Computed values

1. orthorhombic La2TiO5: r2SCAN mass per unit volume 5.44 g/cm^3, signed distance to the hull of all other phases (positive above) -24 meV atom⁻¹, cohesive energy (E_coh) 7.02 eV/atom; vs experimental value: density 5500 kg/m³
2. Br2 Ca3 Si1 (Immm): r2SCAN+rVV10 mass per unit volume 3.00 g/cm^3, signed distance to the hull of all other phases (positive above) 19 meV atom⁻¹, cohesive energy (E_coh) 3.82 eV/atom
3. C1 Ta1 Ti1 (P3m1): r2SCAN mass per unit volume 9.93 g/cm^3, signed distance to the hull of all other phases (positive above) 51 meV atom⁻¹, cohesive energy (E_coh) 7.44 eV/atom, DOS at E_F 0.65 per eV per atom
4. N3 Sc4 Sn1 (P6_3/mmc): r2SCAN mass per unit volume 5.02 g/cm^3, cohesive energy (E_coh) 6.02 eV/atom, DOS at E_F 0.171 per eV per atom
5. Fe3Co4Ge (P4/nmm): r2SCAN mass per unit volume 8.57 g/cm^3, signed distance to the hull of all other phases (positive above) 2 meV atom⁻¹, cohesive energy (E_coh) 4.81 eV/atom, DOS at E_F 0.22 per eV per atom
6. K1 O7 V3 (C2/m): r2SCAN+U mass per unit volume 3.54 g/cm^3, signed distance to the hull of all other phases (positive above) 5 meV atom⁻¹
7. YB6 (Pm-3m): r2SCAN+rVV10 mass per unit volume 3.75 g/cm^3, signed distance to the hull of all other phases (positive above) 21 meV atom⁻¹, cohesive energy (E_coh) 6.49 eV/atom, DOS at E_F 0.11 per eV per atom; vs experimental value: density 3.72 g/cm³ (288 K)
8. Bi3 S6 Sb1 (P2_1/m): r2SCAN+rVV10 mass per unit volume 6.02 g/cm^3, signed distance to the hull of all other phases (positive above) 32 meV atom⁻¹, cohesive energy (E_coh) 3.28 eV/atom
9. Ge2ON2 (Cmc21): r2SCAN mass per unit volume 4.55 g/cm^3, signed distance to the hull of all other phases (positive above) 4 meV atom⁻¹, cohesive energy (E_coh) 4.69 eV/atom
10. Hf3Ir5B2 (P4/mbm): r2SCAN+rVV10 mass per unit volume 17.65 g/cm^3, signed distance to the hull of all other phases (positive above) 85 meV atom⁻¹, cohesive energy (E_coh) 7.96 eV/atom, DOS at E_F 0.24 per eV per atom
11. Cr1 Fe11 Si4 (P4mm): r2SCAN mass per unit volume 7.22 g/cm^3, signed distance to the hull of all other phases (positive above) 66 meV atom⁻¹, cohesive energy (E_coh) 4.74 eV/atom, DOS at E_F 0.58 per eV per atom
12. Hf1 N4 Zr2 (Pnma): r2SCAN mass per unit volume 8.46 g/cm^3, signed distance to the hull of all other phases (positive above) 52 meV atom⁻¹, cohesive energy (E_coh) 7.06 eV/atom
13. Ba2 Ge2 S7 Zn1 (P-42_1m): r2SCAN+rVV10 mass per unit volume 3.67 g/cm^3, signed distance to the hull of all other phases (positive above) 22 meV atom⁻¹, cohesive energy (E_coh) 4.25 eV/atom
14. Cr1 Se6 Ta3 (P6_322): r2SCAN mass per unit volume 8.78 g/cm^3, signed distance to the hull of all other phases (positive above) -1 meV atom⁻¹, cohesive energy (E_coh) 5.18 eV/atom, DOS at E_F 0.29 per eV per atom
15. LaPt2Al3 (P6/mmm): r2SCAN mass per unit volume 9.09 g/cm^3, signed distance to the hull of all other phases (positive above) 76 meV atom⁻¹, cohesive energy (E_coh) 5.39 eV/atom, DOS at E_F 0.49 per eV per atom
16. As32 Be16 Ge8 Re1 Sn7 (P-4): r2SCAN mass per unit volume 5.15 g/cm^3, signed distance to the hull of all other phases (positive above) 45 meV atom⁻¹, cohesive energy (E_coh) 3.55 eV/atom, DOS at E_F 0.00 per eV per atom
17. F4 Ge1 (I-43m): optB86b-vdW mass per unit volume 3.04 g/cm^3, signed distance to the hull of all other phases (positive above) -526 meV atom⁻¹; vs experimental value: density 3.148 g/cm³ (solid)
18. In3 Y2 (P4/mbm): r2SCAN mass per unit volume 6.52 g/cm^3, signed distance to the hull of all other phases (positive above) 27 meV atom⁻¹, cohesive energy (E_coh) 3.69 eV/atom, DOS at E_F 0.53 per eV per atom
19. Sr7Pa4MoF44 (P1): r2SCAN mass per unit volume 4.65 g/cm^3, signed distance to the hull of all other phases (positive above) 40 meV atom⁻¹, cohesive energy (E_coh) 5.11 eV/atom
20. As2 Ge1 Mg1 (I-42d): r2SCAN mass per unit volume 4.14 g/cm^3, signed distance to the hull of all other phases (positive above) 8 meV atom⁻¹
21. L12 Pt3Ag: r2SCAN mass per unit volume 18.42 g/cm^3, signed distance to the hull of all other phases (positive above) 44 meV atom⁻¹, cohesive energy (E_coh) 4.95 eV/atom, DOS at E_F 0.81 per eV per atom
22. As1 Cd1 Ga1 S1 (R3m): r2SCAN+rVV10 mass per unit volume 5.08 g/cm^3, signed distance to the hull of all other phases (positive above) 11 meV atom⁻¹, cohesive energy (E_coh) 3.22 eV/atom
23. Mg3 Mo1 O6 (R3): r2SCAN+rVV10 mass per unit volume 4.24 g/cm^3, signed distance to the hull of all other phases (positive above) 43 meV atom⁻¹, cohesive energy (E_coh) 5.54 eV/atom
24. Ni3 Rh1 Si8 (Pm-3m): r2SCAN mass per unit volume 5.18 g/cm^3, signed distance to the hull of all other phases (positive above) -2 meV atom⁻¹, cohesive energy (E_coh) 5.13 eV/atom, DOS at E_F 0.15 per eV per atom